Computed values

Task: estimate the HSE06 + spin-orbit coupling result for holes in copper(I) phosphate (Cu3PO4) (P-43m, No. 215).
Answer: Seebeck coefficient at 600 K and a carrier concentration of 1e+18 cm⁻³ 761 μV K⁻¹, Seebeck coefficient at 600 K and a carrier concentration of 1e+19 cm⁻³ 563 μV K⁻¹, Seebeck coefficient at 600 K and a carrier concentration of 1e+20 cm⁻³ 366 μV K⁻¹ and Seebeck coefficient at 600 K and a carrier concentration of 1e+21 cm⁻³ 177 μV K⁻¹

Task: estimate the r2SCAN + spin-orbit coupling result for holes in TmAgSn (P63mc, No. 186) (remark: The undoped crystal's own electrons and holes change the coefficient by 10 μV/K or more up to 10²⁰ per cm³ at 300 K, up to 10²¹ at 600 K and up to 10²¹ at 900 K, and the second set's often at heavier doping and lower temperature too. Those values, of which some even have their sign reversed, hang on the overlap, and on giving electrons and holes the same relaxation time. r2SCAN can close a real gap. In the DFT code and without spin-orbit coupling, HSE06 gives these bands no gap).
Answer: Seebeck coefficient at 900 K and a carrier concentration of 1e+18 cm⁻³ -31 μV K⁻¹, Seebeck coefficient at 900 K and a carrier concentration of 1e+19 cm⁻³ -31 μV K⁻¹, Seebeck coefficient at 900 K and a carrier concentration of 1e+20 cm⁻³ -30 μV K⁻¹ and Seebeck coefficient at 900 K and a carrier concentration of 1e+21 cm⁻³ 11 μV K⁻¹

Q: What does HSE06 + spin-orbit coupling give for electron carriers in ordered ZnTe0.5Se0.5 (P-4m2, No. 115)?
A: The Seebeck coefficient at 900 K and a carrier concentration of 1e+18 cm⁻³ is -393 μV K⁻¹, the Seebeck coefficient at 900 K and a carrier concentration of 1e+19 cm⁻³ is -206 μV K⁻¹ and the Seebeck coefficient at 900 K and a carrier concentration of 1e+20 cm⁻³ is -87 μV K⁻¹.

Task: estimate the r2SCAN+rVV10 result for InAsS4 (I-4).
Answer: r.m.s. amplitude of thermal vibration of In along the c-axis at T = 298 K 0.130 Å, u_rms,⊥c(In, 298 K) 0.119 Å, r.m.s. amplitude of thermal vibration of As along the c-axis at T = 298 K 0.109 Å, u_rms,⊥c(As, 298 K) 0.112 Å, r.m.s. amplitude of thermal vibration of S along the c-axis at T = 298 K 0.146 Å and u_rms,⊥c(S, 298 K) 0.129 Å

Q: What does DFT (r2SCAN) give for AgSnTeO6 (C2/c, No. 15) (at 600 K)?
A: The phonon thermal conductivity in the a direction inside one 100 nm grain is 3.6 W m⁻¹ K⁻¹, the lattice contribution to the thermal conductivity along b within one grain of size 100 nm is 3.0 W m⁻¹ K⁻¹ and the intragrain lattice thermal conductivity along c for a grain size of 100 nm is 1.5 W m⁻¹ K⁻¹.

Q: What does r2SCAN + spin-orbit coupling give for electron carriers in strontium peroxide (SrO2) (Pnma, No. 62)?
A: The Seebeck coefficient at 300 K and a carrier concentration of 1e+18 cm⁻³ is -567 μV K⁻¹, the Seebeck coefficient at 300 K and a carrier concentration of 1e+19 cm⁻³ is -370 μV K⁻¹, the Seebeck coefficient at 300 K and a carrier concentration of 1e+20 cm⁻³ is -184 μV K⁻¹ and the Seebeck coefficient at 300 K and a carrier concentration of 1e+21 cm⁻³ is -59 μV K⁻¹.

Task: estimate the HSE06 + spin-orbit coupling result for electrons in KScO2 (R-3m).
Answer: highest power factor normalised by the relaxation time at 300 K 12 ×10¹⁰ W/(m K² s), highest power factor normalised by the relaxation time at 600 K 34 ×10¹⁰ W/(m K² s) and highest power factor normalised by the relaxation time at 900 K 61 ×10¹⁰ W/(m K² s)

Task: estimate the r2SCAN + spin-orbit coupling result for electrons in Sn3GeTe4 (R3m) (remark: The undoped crystal's own electrons and holes change the coefficient by 10 μV/K or more up to 10¹⁸ per cm³ at 300 K, up to 10¹⁹ at 600 K and up to 10²⁰ at 900 K, and the second set's often at heavier doping and lower temperature too. Those values, of which some even have their sign reversed, hang on the gap, and on giving electrons and holes the same relaxation time. r2SCAN usually makes a gap too narrow. HSE06 gives these bands a gap of 0.17 eV).
Answer: highest power factor normalised by the relaxation time at 300 K 13 ×10¹⁰ W/(m K² s), highest power factor normalised by the relaxation time at 600 K 51 ×10¹⁰ W/(m K² s) and highest power factor normalised by the relaxation time at 900 K 110 ×10¹⁰ W/(m K² s)

Q: What does r2SCAN+rVV10 and r2SCAN give for BaAu2GeSe2S2 (C2, No. 5)?
A: The stiffness matrix element C11 is 54.1 GPa, the stiffness matrix element C12 is 29.7 GPa, the stiffness matrix element C13 is 30.5 GPa, the stiffness matrix element C22 is 38.7 GPa, the stiffness matrix element C23 is 32.2 GPa and the stiffness matrix element C33 is 62.4 GPa.

Q: What does DFT (r2SCAN) give for CaTe2O5 (P21/c, No. 14)?
A: The phonon cutoff frequency is 802 cm^-1, the first moment of the normalized phonon density of states is 330 cm^-1, the Debye temperature from the mean lattice vibrational frequency is 633 K, the widest phononic band gap is 38 cm^-1, the zero-point vibrational energy is 61.3 meV/atom and the cv at 298 K is 0.417 J/(g K).

Q: What does r2SCAN+rVV10 and r2SCAN give for Al2BiAs (I-42d, No. 122)?
A: The peak electromechanical coupling k² of the shear thickness mode is 0.4 %, the largest effective transverse piezoelectric coefficient of a clamped film is 0.16 C/m² and the (e31,f²/ε)_max is 0.2 GPa.

Q: What does DFT (r2SCAN) give for TlEuMo2O8 (P4/nnc, No. 126) (at 300 K)?
A: The lattice thermal conductivity is 1.1 W m⁻¹ K⁻¹, the kL (no isotope scattering) is 1.1 W m⁻¹ K⁻¹, the polycrystalline lattice thermal conductivity (100 nm grain size) is 1.0 W m⁻¹ K⁻¹, the lattice thermal diffusivity is 0.52 mm²/s, the volumetric heat capacity at constant volume is 2.07 MJ/(m³ K) and the heat-capacity-weighted mean anharmonic linewidth relative to frequency (%) is 4.6.

Task: estimate the r2SCAN + spin-orbit coupling result for lead dioxide (PbO2) (Pnma, No. 62) (remark: The undoped crystal's own electrons and holes change the coefficient by 10 μV/K or more up to 10²¹ per cm³ at 300 K, up to 10²¹ at 600 K and up to 10²¹ at 900 K, and the second set's often at heavier doping and lower temperature too. Those values, of which some even have their sign reversed, hang on the overlap, and on giving electrons and holes the same relaxation time. r2SCAN can close a real gap. HSE06 gives these bands a gap of 0.50 eV).
Answer: thermopower S (undoped, T = 300 K) -36 μV K⁻¹, thermopower S (undoped, T = 600 K) -52 μV K⁻¹ and thermopower S (undoped, T = 900 K) -59 μV K⁻¹

Q: What does DFT (r2SCAN) give for Ba2Pt3O8 (C2/m, No. 12)?
A: The strongest infrared line wavenumber is 487 cm^-1, the intensity of the strongest IR band is 1540 km/mol, the sum of infrared (IR) band intensities is 6785 km/mol and the highest LO frequency of the IR-active modes is 639 cm^-1.

Q: What does DFT (r2SCAN) give for zinc orthoarsenite (Zn3As2O6) (Pbam, No. 55)?
A: The first moment of the normalized zinc partial phonon density of states is 185 cm^-1, the first moment of the normalized arsenic partial phonon density of states is 241 cm^-1 and the first moment of the normalized oxygen partial phonon density of states is 443 cm^-1.

Q: What does r2SCAN + spin-orbit coupling give for electron carriers in SrAl2Ge2 (P-3m1, No. 164) (remark: The undoped crystal's own electrons and holes change the coefficient by 10 μV/K or more up to 10²⁰ per cm³ at 300 K, up to 10²⁰ at 600 K and up to 10²⁰ at 900 K, and the second set's often at heavier doping and lower temperature too. Those values hang on the overlap, and on giving electrons and holes the same relaxation time. r2SCAN can close a real gap. HSE06 gives these bands no gap)?
A: The Seebeck coefficient at 300 K and a carrier concentration of 1e+18 cm⁻³ is -55 μV K⁻¹, the Seebeck coefficient at 300 K and a carrier concentration of 1e+19 cm⁻³ is -58 μV K⁻¹, the Seebeck coefficient at 300 K and a carrier concentration of 1e+20 cm⁻³ is -68 μV K⁻¹ and the Seebeck coefficient at 300 K and a carrier concentration of 1e+21 cm⁻³ is -31 μV K⁻¹.

Q: What does HSE06 + spin-orbit coupling give for electron carriers in indium tellurate (In2TeO6) (P321, No. 150)?
A: The Seebeck coefficient at 600 K and a carrier concentration of 1e+18 cm⁻³ is -406 μV K⁻¹, the Seebeck coefficient at 600 K and a carrier concentration of 1e+19 cm⁻³ is -216 μV K⁻¹ and the Seebeck coefficient at 600 K and a carrier concentration of 1e+20 cm⁻³ is -70 μV K⁻¹.

Q: What does r2SCAN+rVV10 give for KAgTe (P63/mmc, No. 194) (at 300 K)?
A: The upper cut-off frequency enclosing 50% of the integrated spectral thermal conductivity κ(ω) is 33 cm^-1 and the upper cut-off frequency enclosing 90% of the integrated spectral thermal conductivity κ(ω) is 76 cm^-1.

Task: estimate the DFT (r2SCAN) result for SrCuCrS3 (P21/m, No. 11) (at 600 K).
Answer: phonon thermal conductivity in the a direction inside one 100 nm grain 0.79 W m⁻¹ K⁻¹, lattice contribution to the thermal conductivity along b within one grain of size 100 nm 1.8 W m⁻¹ K⁻¹ and intragrain lattice thermal conductivity along c for a grain size of 100 nm 0.99 W m⁻¹ K⁻¹

Task: estimate the DFT (r2SCAN) result for Sm2OSeF2 (P63/m, No. 176).
Answer: r.m.s. amplitude of thermal vibration of F along the c-axis at T = 298 K 0.087 Å and u_rms,⊥c(F, 298 K) 0.091 Å

Task: estimate the r2SCAN and PBEsol+U result for orthorhombic barium vanadium sulfide (Cmc21, No. 36).
Answer: strongest infrared line wavenumber 294 cm^-1, intensity of the strongest IR band 399 km/mol, sum of infrared (IR) band intensities 1736 km/mol and highest LO frequency of the IR-active modes 488 cm^-1

Q: What does DFT (r2SCAN) give for Y2GeTaN5 (Cmc21, No. 36)?
A: The NN Ge–N separation is 1.85 Å, the NN Ta–N separation is 1.98 Å and the NN Y–N separation is 2.37 Å.

Task: estimate the DFT (r2SCAN) result for SnSbF5 (Cc, No. 9).
Answer: stiffness matrix element C46 2.0 GPa

Q: What does r2SCAN + spin-orbit coupling give for Ge2Sb2Se5 (P-3m1, No. 164) (remark: The undoped crystal's own electrons and holes change the coefficient by 10 μV/K or more up to 10²⁰ per cm³ at 300 K, up to 10²⁰ at 600 K and up to 10²⁰ at 900 K, and the second set's often at heavier doping and lower temperature too. Those values, of which some even have their sign reversed, hang on the overlap, and on giving electrons and holes the same relaxation time. r2SCAN can close a real gap. HSE06 gives these bands no gap)?
A: The conductivity-to-relaxation-time ratio (undoped, a direction, 300 K) is 11 ×10¹⁸ per Ω m s, the conductivity-to-relaxation-time ratio (undoped, a direction, 600 K) is 17 ×10¹⁸ per Ω m s, the conductivity-to-relaxation-time ratio (undoped, a direction, 900 K) is 22 ×10¹⁸ per Ω m s, the ratio of c-axis electrical conductivity to relaxation time at 300 K without doping is 8.4 ×10¹⁸ per Ω m s, the ratio of c-axis electrical conductivity to relaxation time at 600 K without doping is 11 ×10¹⁸ per Ω m s and the ratio of c-axis electrical conductivity to relaxation time at 900 K without doping is 13 ×10¹⁸ per Ω m s.